Computed values

[DFT-HSE06] alpha-quartz SiO2 (P3221), F on O's site next to Mg on Si's site, in its lowest form at each charge (remark: the supercell may bias an open shell's anisotropy; its two charges lie on unlike sites or axes; it may have changed its form; not checked against measurements): transition level above the valence band top at +2% biaxial strain in the (001) plane (0/-1) = 1.928 eV
[DFT-HSE06] alpha-GaN, complex of a Zn-on-Ga substitution and a F interstitial, in its lowest form at each charge (remark: a charge isn't stable at this strain; not checked against measurements): transition level above the valence band top at +2% biaxial strain in the (001) plane (0/-1) = 1.442 eV